Calculations on SrCaMgTeO6 (Cm) with r2SCAN yield a lowest zone-center optical phonon frequency (negative if imaginary) of 46.32 cm-1, an average high-frequency dielectric constant of 3.459 and a directionally averaged long-wavelength refractive index of 1.860. Calculations on CSiGe₂ (Pmm2) with GAM yield a formation enthalpy of 0.54 eV per atom.